| formula | case | functional | remark | surface stress along the cell's 3.19 Å edge (positive if tensile) [N/m] | surface stress perpendicular to the cell's 3.19 Å edge (positive if tensile) [N/m] | magnitude of the shear surface stress along the cell's 3.19 Å edge [N/m] |
|---|---|---|---|---|---|---|
| a free-standing (100) film of 7 cation layers cut from body-centred tetragonal (P42/mnm) GaN | indexed on a 5.5 × 5.5 × 3.2 Å cell, bare | r2SCAN+rVV10 | not checked against measurements | -1.41 | -1.44 | 0.01 |